1. Hf4ZrC5 (I4/m): HSEsol density of states within about 0.2 eV of the Fermi energy 0.097 states/eV per atom